First-principles data

## Ta2TiC3 (space group I4/mmm, no. 139), (110) facet, 8.8 Å thick film
PBEsol results
electronic DOS in a window of about ±0.2 eV centered on the Fermi energy: 0.236 states/eV per atom

## Mg2ZnSi3N6 (space group P31m)
PBEsol results
remark: doubtful: it includes the strain energy of another functional's geometry
ΔE_mix vs. P3m1 ZnSiN2 and P3m1 MgSiN2: -7.652 meV per atom

## Sc5InN6 (space group P-3m1), C substituting for N (site 3 of 3), 1 in 18
PBEsol results
substitution energy E_sub: 4.12 eV

## Nb3CN2 (space group Immm, no. 71), (010) facet, 8.8 Å thick film
PBE results
work function Φ: 3.29 eV